Simulation summary

According to r²SCAN, As_Ge-S_Ge in Ge (at the measured lattice, charge +1, atom: Ge with 1 S at 2.37 Å and 3 Ge at 2.43 to 2.47 Å, 2.4 Å from the defect) has a Bader charge of Ge (ground state) of 0.27 e and a change in the Bader charge of Ge (from the perfect crystal) of 0.27 e.